Simulation summary

Q: What does Boltzmann equation in the hybrid HSE06 give for SmBiAl2Mo2O12 in P21 (temperature: 300)?
A: The HSE06 lattice thermal conductivity κ_lat at 300 K, averaged over x, y and z is 2.36 W/m-K, the phonon thermal conductivity κph in the direction where it is lowest, from the Boltzmann equation with HSE06 at 300 K is 1.79 W/m-K, the anisotropy factor κ_lat(max)/κ_lat(min) at T = 300 K from the BTE with the HSE06 hybrid functional is 1.58, the mode-averaged phonon linewidth normalized by frequency at 300 K with the HSE06 hybrid functional is 2.7 % and the coherence fraction κC/κL at 300 K (HSE06, BTE) is 32.43 %.